Computed values

LDA gives Ti₄HfCN₄ [R3m, No. 160] (-2.25% biaxial strain in (0001), no Poisson relaxation) a density of states within about 0.2 eV of the Fermi level of 0.328 states/eV per atom, an energy relative to the unstrained cell of 22.73 meV/atom and a mean in-plane stress, positive in tension of -17.47 GPa.

PBEsol predicts that a nanosheet of HfSnS₂Te₂ (uniaxial ΔL/L_0 = -3% along the in-plane direction orthogonal to a shortest lattice vector) has a lattice constant a of 3.768 Å, a lattice constant b of 6.591 Å, a mean distance to the nearest neighbour of 2.629 Å, a height between the outermost atoms of 3.346 Å, a shortest distance from Te to its first shell of neighbours of 2.869 Å and a longest distance from Te to its first shell of neighbours of 2.957 Å.

SCAN predicts that CSi₉ [R3m, No. 160] has a density of states within about 0.2 eV of the Fermi level of 0.028 states/eV per atom.

BLYP predicts that PdNiV [P4/nmm] has a density of states within about 0.2 eV of the Fermi level of 0.957 states/eV per atom, a spin polarisation near the Fermi level of 35.98 % and a largest spin moment on one atom of 0.884 μB.